First-principles data

compound & space group & functional & mean Bader charge on silver atoms [e] & mean Bader charge on yttrium atoms [e] & mean Bader charge on copper atoms [e] & mean Bader charge on fluorine atoms [e] \\
\hline
YAg$_{2}$CuF$_{8}$ & P-1, No. 2 & r2SCAN+U & 1.07 & 2.42 & 1.41 & -0.75 \\